| crystal | case | method | remark | result |
|---|---|---|---|---|
| free-standing (100) slab of nonpolar orthorhombic (Pbcn) HfO2 with 6 cation layers | indexed to lattice parameters 4.9, 5.7 and 5.2 Å, clean slab with relaxed in-plane lattice vectors, areas of the bulk-truncated slab | HSE06 on r²SCAN+rVV10 geometries | not checked against measurements | specific surface energy (mean of both faces) 1.85 J m⁻²; energy difference E − Em (m: bulk monoclinic P21/c phase) 638.0 meV per cation; bulk energy of the parent phase with respect to monoclinic P21/c bulk 65.5 meV per cation; absolute vacuum-level difference between the two surfaces 0.00 eV |
| isolated slab with 5 metal-atom layers built from bulk P21/c ZrO2 in the (-111) orientation | clean surface, 2×1 supercell | PBEsol on r²SCAN+rVV10 geometries | not checked against measurements | specific surface energy (mean of both faces) 1.08 J m⁻²; energy difference E − Em (m: bulk monoclinic P21/c phase) 300.0 meV per cation; absolute vacuum-level difference between the two surfaces 0.00 eV |
| slab model of the orthorhombic Pca21 Hf0.5Zr0.5O2 (001) surface (free-standing, 3 cation layers) | c-axis polarization, alternating hafnium and zirconium planes, uptake of 1 OH⁻ per 26 Å² on the positive face and as many H⁺ on the negative face | LDA on r²SCAN+rVV10 geometries | not checked against measurements | specific surface energy (mean of both faces, relative to the crystal and free H2O at 0 K) 1.29 J m⁻²; energy with respect to the bulk monoclinic (P21/c) phase and isolated H2O at 0 K 754.3 meV per cation; bulk energy of the parent phase with respect to monoclinic P21/c bulk 43.9 meV per cation; H2O adsorption energy per pair of charges placed on the faces, relative to the clean slab (negative if exothermic) -3.740 eV |